Simulation summary

When Co2RhAl4 [#166] is calculated with PBEsol, the density of states within about 0.2 eV of the Fermi energy is 0.609 states/eV per atom, the Hill-averaged shear modulus GH is 90.64 GPa, the VRH Young's modulus is 228.8 GPa, the elastic stiffness coefficient c11 is 299.3 GPa, the elastic stiffness coefficient c12 is 104.7 GPa and the elastic stiffness coefficient c13 is 89.33 GPa. When AgInTe2 [#156] is calculated with r2SCAN (remark: doubtful: the average over energy may be far from the value at the Fermi level itself, and can even change the other way), the density of states within about 0.2 eV of the Fermi energy is 0.133 states/eV per atom. When Sn2HgBi2 [#139] is calculated with HSE06, the density of states within about 0.2 eV of the Fermi energy is 0.302 states/eV per atom. We ran r2SCAN on AgAu2CuIn2 [#156] and found that its density of states within about 0.2 eV of the Fermi energy is 0.236 states/eV per atom. When TiAgCu2 [#25] (on the lattice of CoAgCu2) is calculated with r2SCAN (remark: doubtful), the density of states within about 0.2 eV of the Fermi energy is 0.369 states/eV per atom. When GdAg2In [Fm-3m] (+6.75% shear strain between [110] and [001]) is calculated with PBEsol, the density of states within about 0.2 eV of the Fermi energy is 0.426 states/eV per atom, the average Fermi velocity is 5.989 10⁵ m/s, the spin polarization P close to the Fermi level is -22.68 %, the maximum spin magnetic moment on a single atom is 7.010 μB, the energy difference ΔE with respect to the unstrained lattice is 12.92 meV per atom and the shearing stress (τ) is 2.963 GPa. We ran HSE06 on NbMoRuNi [#216] and found that its density of states within about 0.2 eV of the Fermi energy is 1.041 states/eV per atom. We ran r2SCAN on LaPt3 [#221] and found that its density of states within about 0.2 eV of the Fermi energy is 0.553 states/eV per atom and its average Fermi velocity is 4.706 10⁵ m/s. We ran GFN1-xTB (tight binding) on alpha-Ti2O3 (+3% uniaxial strain along [1-100], other dimensions held) and found that its density of states within about 0.2 eV of the Fermi energy is 1.990 states/eV per atom, its energy difference ΔE with respect to the unstrained lattice is 6.665 meV per atom and its σ (uniaxial, tension positive) is 6.758 GPa. We ran r2SCAN on SrNbO3 [#221] (on the lattice of SrRuO3) and found that its density of states within about 0.2 eV of the Fermi energy is 0.220 states/eV per atom. We ran HSEsol+SOC on IrPtCu2Al2 [Fmm2] and found that its density of states within about 0.2 eV of the Fermi energy is 0.375 states/eV per atom. We ran PBEsol on HfAg3 [#129] and found that its density of states within about 0.2 eV of the Fermi energy is 0.458 states/eV per atom. When MnNiSeS [#25] is calculated with rSCAN, the density of states within about 0.2 eV of the Fermi energy is 0.485 states/eV per atom and the average Fermi velocity is 3.367 10⁵ m/s. We ran r2SCAN+D3(BJ) on TaSe2 [#166] (+1.6% uniaxial strain along [1-100]) and found that its density of states within about 0.2 eV of the Fermi energy is 0.555 states/eV per atom, its average Fermi velocity is 4.895 10⁵ m/s, its energy difference ΔE with respect to the unstrained lattice is 2.233 meV per atom and its σ (uniaxial, tension positive) is 1.936 GPa. When Ag3Al5 [Cm] (+2% biaxial strain in the (001) plane) is calculated with LDA, the density of states within about 0.2 eV of the Fermi energy is 0.292 states/eV per atom. When RuPd3Co2 [P3m1] is calculated with LDA, the density of states within about 0.2 eV of the Fermi energy is 1.372 states/eV per atom, the spin polarization P close to the Fermi level is -29.31 % and the maximum spin magnetic moment on a single atom is 1.841 μB. When Ge2Ga2S5 [#164] (-3.6% biaxial strain in the (0001) plane, other dimensions held) is calculated with HSE06, the density of states within about 0.2 eV of the Fermi energy is 0.091 states/eV per atom. We ran HSE06 on Rh4NiAl5 [#123] (on the lattice of Co4NiAl5) and found that its density of states within about 0.2 eV of the Fermi energy is 0.223 states/eV per atom. We ran PBEsol on Hf6PtAl2 [#189] (+1.6% uniaxial strain along [1-100], other dimensions held) and found that its density of states within about 0.2 eV of the Fermi energy is 0.869 states/eV per atom, its energy difference ΔE with respect to the unstrained lattice is 3.236 meV per atom and its σ (uniaxial, tension positive) is 3.378 GPa. When Fe6IrGa [#166] is calculated with r2SCAN, the density of states within about 0.2 eV of the Fermi energy is 0.485 states/eV per atom, the spin polarization P close to the Fermi level is -28.73 %, the Hill-averaged shear modulus GH is 71.19 GPa, the VRH Young's modulus is 188.7 GPa, the elastic stiffness coefficient c11 is 325.0 GPa and the elastic stiffness coefficient c12 is 134.0 GPa. When V2MnRu3 [#123] is calculated with PBEsol (remark: not the ground state), the density of states within about 0.2 eV of the Fermi energy is 0.792 states/eV per atom, the spin polarization P close to the Fermi level is 21.38 %, the maximum spin magnetic moment on a single atom is 3.362 μB, the magnetocrystalline anisotropy energy (MAE, easy axis positive) is -0.063 meV per atom, the magnetocrystalline anisotropy energy density (positive for an easy axis) is -0.764 MJ/m³ and the element-resolved orbital moment for the most magnetic element is 0.018 μB. When IrCo2NiGa4 [#166] is calculated with HSE06, the density of states within about 0.2 eV of the Fermi energy is 0.241 states/eV per atom, the spin polarization P close to the Fermi level is 3.18 % and the maximum spin magnetic moment on a single atom is 1.621 μB. We ran MN12-L on WTaSe4 [#35] and found that its density of states within about 0.2 eV of the Fermi energy is 0.452 states/eV per atom. We ran MVS on NiPd5Cd2 [#139] and found that its density of states within about 0.2 eV of the Fermi energy is 0.883 states/eV per atom, its spin polarization P close to the Fermi level is -51.74 % and its maximum spin magnetic moment on a single atom is 0.841 μB. When Nb3B4 [#71] is calculated with optB88-vdW, the density of states within about 0.2 eV of the Fermi energy is 0.297 states/eV per atom. We ran r2SCAN on FeAg2Al3Ga3 [P-62m] and found that its density of states within about 0.2 eV of the Fermi energy is 0.570 states/eV per atom. When Li2MoF6 [#149] (-0.5% biaxial strain in the (0001) plane) is calculated with WC, the density of states within about 0.2 eV of the Fermi energy is 0.860 states/eV per atom, the spin polarization P close to the Fermi level is 100 %, the maximum spin magnetic moment on a single atom is 1.556 μB, the energy difference ΔE with respect to the unstrained lattice is 0.179 meV per atom and the average in-plane stress (tensile positive) is -0.484 GPa. When Ag8Pb [I4/mmm] (on the lattice of Ag8Ga) is calculated with PBEsol, the density of states within about 0.2 eV of the Fermi energy is 0.228 states/eV per atom. When CrIrCoSn [#216] is calculated with PBEsol, the density of states within about 0.2 eV of the Fermi energy is 0.717 states/eV per atom, the average Fermi velocity is 1.887 10⁵ m/s, the spin polarization P close to the Fermi level is 95.81 % and the maximum spin magnetic moment on a single atom is 2.568 μB. When anti-CdI2-type Ti2O [P-3m1] (+0.5% uniaxial strain along [0001]) is calculated with GFN1-xTB (tight binding), the density of states within about 0.2 eV of the Fermi energy is 2.351 states/eV per atom, the average Fermi velocity is 0.783 10⁵ m/s, the energy difference ΔE with respect to the unstrained lattice is 0.447 meV per atom and the σ (uniaxial, tension positive) is 1.018 GPa. When Ta3MoC4 [#139] is calculated with PBEsol, the density of states within about 0.2 eV of the Fermi energy is 0.396 states/eV per atom, the Hill-averaged shear modulus GH is 220.5 GPa, the VRH Young's modulus is 545.8 GPa, the elastic stiffness coefficient c11 is 769.4 GPa, the elastic stiffness coefficient c12 is 130.6 GPa and the elastic stiffness coefficient c13 is 135.8 GPa. When Ga3BN2As2 [Pm] is calculated with PBEsol, the density of states within about 0.2 eV of the Fermi energy is 0.036 states/eV per atom.